{"formula": "tin zinc oxide Sn₃ZnO₄", "sg": "Pmm2", "case": "isolated sheet, 1L", "xc": "PBE+D3(BJ)", "cleaving energy [J m-2]": 0.40}